Computed values

hafnium oxide (space group #137), +2% uniaxial strain along [001] | PET-OMAD-S (machine-learned potential) | minimum optical phonon frequency ω$_{min}$ at the Γ point (imaginary modes negative): 69.16 cm⁻¹
Cd$_3$SiO (space group #221) | PBE | minimum optical phonon frequency ω$_{min}$ at the Γ point (imaginary modes negative): -86.98 cm⁻¹
Mg$_6$CdSe$_3$Te$_4$ (space group #160) | PET-OMat-S (machine-learned potential) | minimum optical phonon frequency ω$_{min}$ at the Γ point (imaginary modes negative): 20.00 cm⁻¹
WSTe (space group P-3m1), -1.5% biaxial strain in the (0001) plane | PBE+D3(BJ) | minimum optical phonon frequency ω$_{min}$ at the Γ point (imaginary modes negative): 28.72 cm⁻¹